DFT results

Compound	Space group	Case	Method	Remark	Result
the reaction Ru(CH3C(O)CC(CH3)O)(acac)* → Ru(acac)* + CH3C(O)CC(CH3)O* on Ru/Si-terminated CsCl-type RuSi(110)	-	acac: acetylacetonate	rev-vdW-DF2	the saddle has no imaginary mode on a rigid slab	Ru-O distance in the transition state (breaking bond) 2.38 Å; net Bader charge on the adsorbate in the transition state -1.85 e; zero-point correction to the forward barrier -0.02 eV
gas-phase ion-pair dissociation e⁻ + TaCl2Br3 → TaCl2Br2⁺ + Br⁻ + e⁻	-	-	PBE0-D3(BJ)//ωB97X-D3(BJ)	not checked against measurements	thermochemical threshold energy at 0 K 6.66 eV
an O vacancy holding one H in amorphous InGaZnO4 of low density (5.24 g/cm³)	-	mean over sites	r²SCAN	a learned potential made the glass; not checked against measurements	lowest single-hop barrier (charge +1, from H on metal to a hydroxyl) 1.30 eV; lowest single-hop barrier (charge +1, H moves among the metals) 1.30 eV
elementary step CH* → C* + H* on NiSi(111) (Ni/Si-terminated)	-	-	harmonic transition-state theory on RPBE//rev-vdW-DF2	the surface itself rearranges	log10 of the backward rate constant in s⁻¹ (300 °C, per site at unit coverages) 2.1
zinc-blende indium phosphide	-	palladium at an interstitial site, best-case growth conditions for incorporation, μ_Pd = -0.83 eV with the elemental standard state as zero	r2SCAN+rVV10 with HSE06 band edges	a lower state may be missing; not converged with the cell's size; not checked against measurements	formation energy with Fermi level at valence band top (charge +2) 1.54 eV
Zr5Sn3Si	P63/mcm	r2SCAN structure	r²SCAN	-	product ρλ of resistivity and mean free path (constant mean free path, along a) 34.1 ×10⁻¹⁶ Ω m²; product ρλ of resistivity and mean free path (constant mean free path, along c) 14.4 ×10⁻¹⁶ Ω m²; product ρλ of resistivity and mean free path (constant mean free path, from the conductivity's mean over directions) 23.4 ×10⁻¹⁶ Ω m²
a-InGaZnO (In:Ga:Zn = 1:3:2)	-	Ga atom (bonded to 5 O; 2.76 Å from the defect) at interstitial H (charge +1; as a hydroxyl; nearest metals Zn at 2.4 Å, Zn at 2.5 Å, Ga at 2.6 Å, Zn at 2.7 Å and In at 2.7 Å)	r²SCAN	not checked against measurements; a learned potential made the glass; without the cell's charged background, about 0.2 eV higher per unit of positive charge; with the core hole its sign may differ	initial-state Ga 1s binding-energy shift (relative to its element's mean in the defect-free film) 0.45 eV; initial-state Ga 1s binding-energy shift (relative to the same atom without the defect) 0.11 eV
Co(PF3)3* → Co(PF3)2* + PF3* on Al/Co-terminated CoAl(110)	-	-	harmonic transition-state theory on r2SCAN+rVV10//rev-vdW-DF2	the same calculation in rev-vdW-DF2 missed its lab check on barriers; the program warned about an electronic state; the barrier may be far too high, as the path may not begin at the reactant's lowest pose; only an estimate, as no saddle converged; the slab's lower magnetic state isn't used	log10 of the forward rate constant in s⁻¹ (200 °C) 8.1; log10 of the forward rate constant in s⁻¹ (300 °C) 8.9; log10 of the forward rate constant in s⁻¹ (400 °C) 9.4; log10 of the backward rate constant in s⁻¹ (300 °C, per site at unit coverages) 3.8
single N-for-O substitution in an amorphous oxide with cation composition In:Ga:Zn = 3:1:2	-	O site, original bond lengths 1.80 Å (Ga), 2.07 Å (In), 2.24 Å (In)	HISS	a learned potential made the glass; not checked against measurements, and a related check on crystals missed; one site in one model	reaction energy of filling the O vacancy (negative if favourable) (from ½N2, charge 0 when empty and -1 when filled, Fermi level at the conduction band minimum) 0.44 eV; reaction energy of filling the O vacancy (negative if favourable) (from ½N2, charge +2 when empty and -1 when filled, Fermi level at the conduction band minimum) 0.36 eV
elementary step CH2C(CH)OH* + * → CHC(CH)OH* + H* on Ni(111)	-	-	rev-vdW-DF2	not checked against measurements	reaction energy (each species adsorbed separately) -0.16 eV
CO on β-Si3N4(0001) with 6.0 F and 6.0 NH per nm²	-	molecular adsorbate, areal density 0.67 nm⁻²	r2SCAN+rVV10	-	deformation energy of the surface 0.01 eV; deformation energy of the adsorbate 0.00 eV; interaction energy of the deformed adsorbate and surface -0.19 eV; nonlocal dispersion term of the adsorption energy -0.10 eV; zero-point energy change on adsorption 0.02 eV; highest harmonic wavenumber of the adsorbate 2209 cm-1
interfacial Mn in the Ru(0001)/Ti-TiN(111) coincidence interface (Ti-terminated TiN)	-	interfacial solute density of one atom per 1.01 nm², 16:13 surface cells in coincidence at 13.9°, TiN side strained by 0.3% and 0.3%	r²SCAN	not checked against measurements; an idealized interface, with no sites tried inside the TiN; the conductor would break within itself first	free-surface segregation energy from a substitutional site in bulk Ru (negative if bound) (solute on the TiN fracture surface) 0.39 eV
PtCl2(CO)2 + CH3CH2I → Pt(C2H5)Cl2I(CO)2 (gas phase, oxidative addition)	-	-	ωB97X-D3(BJ)	-	reaction entropy at 298 K and 1 bar -168.7 J/(mol K); zero-point contribution to the reaction enthalpy 2.4 kJ/mol
O_i defect in amorphous In-Ga-Zn oxide, cation ratio In:Ga:Zn = 1:3:6	-	at a site where it rests at charge 0 as a peroxide ion, with O bonded to Ga at 1.92 Å, Zn at 2.02 Å, and O bonded to Zn at 2.05 Å, Zn at 2.06 Å, In at 2.65 Å, Fermi level at the conduction band minimum, against ½O2	r²SCAN	a learned potential made the glass; not checked against measurements, and a related check on crystals missed; one site in one model	formation energy (charge 0) 0.99 eV; formation energy (charge -2) -0.83 eV
the reaction MoO2(C2H5)F* → MoO2(C2H4)F* + H* on Mo(110)	-	-	r2SCAN+rVV10//rev-vdW-DF2	this method puts whole depositions too far uphill	reaction energy (each species adsorbed separately) -0.96 eV
a free-standing (11-20) film of 6 cation layers cut from α (corundum, R-3c) Al2O3	-	indexed on a 4.8 × 4.8 × 13.0 Å cell, with 5 H2O taken up on each face per 36 Å² cell	r2SCAN+rVV10	not checked against measurements; some molecules are loosely bound and turn easily; sensitive to the arrangement of H; the k-mesh can miss a band edge	ionisation energy (mean of both faces) 7.10 eV; electron affinity (mean of both faces) 1.05 eV; calculated band gap (counting any surface states) 6.0 eV